Calculated properties

Compound; Space group; Case; Functional; Result
silver yttrium sulfide AgYS2; R-3m, No. 166; -; GLLB-SC; m_e* 0.88 mₑ
ruthenium palladium germanide RuPdGe2; Pmn21, No. 31; +1.5% biaxial strain in the (100) plane; r²SCAN; "strain energy per atom 6.463 meV atom⁻¹; average in-plane stress (tensile positive) 4.576 GPa"
cadmium zinc oxide CdZnO2; P3m1, No. 156; -; GGA-PBEsol; average volume per atom 13.9 Å^3/atom
Ti2N2S; Cmc21; -; SevenNet-l3i5+D3(BJ) (machine-learned potential); bulk modulus B 39 GPa